DFT results

optB88-vdW//rev-vdW-DF2 run on CNC on Ni(111) (remark: the same calculation in rev-vdW-DF2 missed its lab check) finished: formation energy (against CH4(g), NH3(g) and H2(g)) = 4.54 eV
r2SCAN+rVV10//rev-vdW-DF2 run on Al(CH3CH(CH2)CH3)2(hfac) adsorbed on Al-terminated θ-CuAl2(001), hfac: hexafluoroacetylacetonate (remark: the same calculation in rev-vdW-DF2 missed its lab check) finished: adsorption energy (negative if bound) = -2.76 eV, formation energy (against Al(s), CH4(g), H2O(g), HF(g) and H2(g)) = 11.60 eV
HSE06 on r2SCAN geometries run on amorphous Ga-Zn oxide (Ga:Zn = 1:2), O atom (bonded to 2 Ga and 2 Zn; 3.45 Å from the defect) at interstitial H (charge -1; as a hydroxyl; nearest metals Zn at 2.3 Å, Zn at 2.4 Å, Ga at 2.6 Å, Ga at 2.6 Å and Ga at 2.9 Å) (remark: such values missed their lab check; a learned potential made the glass; metals trap two of the electrons, and in HSE06 such forms are almost never as stable as charge +1; the sign means little, as η is near 1) finished: quadrupole coupling C_Q of ¹⁷O = 2.56 MHz
LAK on r2SCAN geometries run on InGaZnO4 in the amorphous state, O atom (bonded to 2 In and 1 Ga; 3.59 Å from the defect) at an O vacancy holding two H (charge 0; as two H on metals; the missing O was bonded to 2 In and 1 Zn; nearest metals In at 2.0 Å, In at 2.4 Å, Zn at 3.2 Å, Ga at 3.3 Å and Ga at 3.6 Å) (remark: such values missed their lab check; a learned potential made the glass) finished: quadrupole coupling C_Q of ¹⁷O = 5.20 MHz
r2SCAN-D4/SMD//B3LYP-D4 run on Si–O bond cleavage by H2O in the titanium silicate cluster Si(OH)3-OTi(OH)3 in aqueous solution, in neat water with 3 additional explicit waters, associative route (remark: this method missed its lab check; the metal has fewer neighbors than in many solids, so may react far more easily than its film; the metal may hold too few waters; forms with a further bridge, which can be much lower, were left out) finished: Gibbs energy barrier at 25 °C (largest rise from the reactants or any minimum reached first) = 68.1 kJ/mol, log10 of the Eyring rate per bond in s⁻¹ (25 °C, in pure water) = 0.9
HSE06 run on interstitial H in amorphous Ga-Zn oxide (Ga:Zn = 2:1), mean over samples (remark: a learned potential made the glass; not checked against measurements; the RPA puts such levels lower in energy) finished: transition level below conduction band (+1/-1, between each charge's most stable site, counting only the hydride at -1) = -0.19 eV, transition level below conduction band (+1/-1, between each charge's most stable site) = -0.08 eV
HSE06 on r2SCAN geometries run on amorphous phase of In-Ga-Zn-O with 3:1:2 cation stoichiometry, O atom (bonded to 3 In and 1 Zn; 3.20 Å from the defect) at interstitial H (charge -1; as a hydroxyl; nearest metals In at 2.6 Å, In at 2.7 Å, In at 3.0 Å, In at 3.0 Å and In at 3.1 Å) (remark: such values missed their lab check; a learned potential made the glass; the structure isn't a minimum in HSE06; it may ionize in a larger cell; metals trap two of the electrons, and in HSE06 such forms are almost never as stable as charge +1; includes a lasting rearrangement of the glass) finished: quadrupole coupling C_Q of ¹⁷O = 2.55 MHz
r2SCAN+rVV10 run on amorphous SiO2 with 4.1 Si-CH3 per nm², band of the umbrella of CH3 bonded to Si (6 modes per cell), simulation cell of 1.5 nm² (remark: not checked against measurements; one small patch, and a learned potential made the glass) finished: infrared intensity (per cell, field normal to the surface) = 63 km/mol
r2SCAN-D4//PBE0-D3(BJ) run on gas-phase reaction IrBr2 → IrBr + Br (remark: not checked against measurements; spin-orbit coupling is treated only roughly) finished: bond dissociation enthalpy at 298 K = 361.0 kJ/mol
HSE06 run on monoclinic HfO2 (P21/c), Fe on Hf's site, charge +2, spin 3, about C1 symmetry (remark: a lower, rearranged state exists) finished: net spin on all the Fe atoms = 3.63 electrons, net spin on all the Hf atoms = -0.03 electrons, net spin on all the O atoms = 2.40 electrons
HSE06 + Boltzmann transport with a constant mean free path run on orthorhombic Au3Rb2 (No. 71), r2SCAN-relaxed structure, a < b < c (remark: not checked against measurements) finished: transverse orbital magnetoresistance Δρ/ρ (averaged over three axes, with field times mean free path at 100 T nm) = 1.0 %, transverse orbital magnetoresistance Δρ/ρ (averaged over three axes, with field times mean free path at 1000 T nm) = 24 %, longitudinal orbital magnetoresistance Δρ/ρ (averaged over three axes, with field times mean free path at 100 T nm) = 0.45 %, longitudinal orbital magnetoresistance Δρ/ρ (averaged over three axes, with field times mean free path at 1000 T nm) = 9.1 %
HSE06 run on threefold-coordinated Ge atom bonded to two Ge and one O, close to the HfO2/Ge(001) interface, bottom interface Ge(001)/HfO2, no. 2, 0.3 Å on the Ge side (remark: one site in one model; this method missed its lab check) finished: isotropic Ge-73 hyperfine coupling of the atom with the most spin (charge state 0) = -293.2 MHz